Calculated properties

G0W0 with spin-orbit coupling gives YInSe2 (R-3m) a calculated band gap of 1.62 eV.